DFT results

[r2SCAN] amorphous In2O3, In atom (bonded to 5 O; 3.38 Å from the defect) at an O vacancy (charge 0; the missing O was bonded to 3 In; nearest metals In at 1.9 Å, In at 2.0 Å, In at 2.3 Å, In at 2.5 Å and In at 3.4 Å) (remark: not checked against measurements; a learned potential made the glass; it may ionize in a larger cell; includes a lasting rearrangement of the glass; with the core hole its sign may differ): initial-state In 1s binding-energy shift (relative to its element's mean in the defect-free film) = 0.38 eV, initial-state In 1s binding-energy shift (relative to the same atom without the defect) = 0.26 eV
[r2SCAN] a-In–Ga–Zn–O with cation ratio In:Ga:Zn = 2:3:1, In atom (bonded to 5 O; 3.19 Å from the defect) at an O vacancy (charge +2; the missing O was bonded to 2 In, 1 Ga and 1 Zn; nearest metals In at 2.1 Å, Ga at 2.2 Å, In at 2.3 Å, Zn at 2.6 Å and In at 3.2 Å) (remark: not checked against measurements; a learned potential made the glass; without the cell's charged background, about 0.2 eV higher per unit of positive charge; with the core hole its sign may differ): initial-state In 1s binding-energy shift (relative to its element's mean in the defect-free film) = 0.59 eV, initial-state In 1s binding-energy shift (relative to the same atom without the defect) = 0.20 eV
[r2SCAN] amorphous In-Zn oxide (In:Zn = 2:1), In atom (bonded to 6 O; 2.88 Å from the defect) at interstitial H (charge +1; as a hydroxyl; nearest metals Zn at 2.4 Å, In at 2.6 Å, Zn at 2.8 Å, In at 2.9 Å and In at 2.9 Å) (remark: not checked against measurements; a learned potential made the glass; without the cell's charged background, about 0.2 eV higher per unit of positive charge; with the core hole its sign may differ): initial-state In 1s binding-energy shift (relative to its element's mean in the defect-free film) = -0.12 eV, initial-state In 1s binding-energy shift (relative to the same atom without the defect) = 0.15 eV
[r2SCAN] amorphous ternary oxide containing indium and gallium in a mole ratio of 1 to 2, In atom (bonded to 5 O; 2.89 Å from the defect) at interstitial H (charge -1; as a hydroxyl; nearest metals Ga at 2.4 Å, Ga at 2.5 Å, Ga at 2.8 Å, In at 2.9 Å and In at 3.2 Å) (remark: not checked against measurements; a learned potential made the glass; metals trap two of the electrons, and in HSE06 such forms are almost never as stable as charge +1; includes a lasting rearrangement of the glass; without the cell's charged background, about 0.2 eV higher per unit of positive charge; with the core hole its sign may differ): initial-state In 1s binding-energy shift (relative to its element's mean in the defect-free film) = -0.14 eV, initial-state In 1s binding-energy shift (relative to the same atom without the defect) = 0.03 eV